First-principles data

Formula  Space group  Method  Calculated minimum direct band gap [eV]  Hole effective mass m_h* harmonically averaged over directions [mₑ]
K2CdGeS4  I-4  HSE06 hybrid DFT  3.416  1.049